Computed values

GGA-PBEsol run on Ag2CO3 (P21/m), neutral Ag vacancy, 36-atom cell finished: mean outward displacement of first-shell atoms from the defect site = 0.019 Å, maximum host-atom displacement = 0.480 Å
r²SCAN run on monoclinic PdNiSi2 (P21/m), (010) slab, t_film = 10.2 Å (remark: doubtful: it includes the strain energy of another functional's geometry) finished: surface energy σ = 1.7 J/m^2
rSCAN run on cubic KTO, lead substituting for potassium (PbK), 25% Pb doping (remark: doubtful: the moment doesn't fit the electron count, so bands are partly filled on this k-mesh) finished: net spin magnetic moment per cell = 0.594 μB, largest local magnetic moment (spin contribution) = 0.129 μB
GGA-PBEsol run on wurtzite magnesium sulfide, (10-10) slab, t_film = 7.0 Å finished: valence band maximum below the vacuum level = 6.5 eV